Computed values

crystal	system	theory	remark	r(N-H) [Å]	N–C(ads) bond length [Å]	hydrogen-bond distance from the donated H to the N acceptor [Å]
NH2/NH-terminated β-Si3N4(0001) with 6.0 NH2 nm⁻² and 6.0 NH nm⁻²	surface N atom (bonded to 2 H, and to C of the adsorbate; donating an H bond to N; 0.8 Å above the adsorbate-free surface's top heavy atom) beside reacted CO (turned into CH2NO (with NH2 from the slab, on Si)), coverage 0.67 per nm²	r2SCAN+rVV10	other products may be lower	1.01	1.36	2.33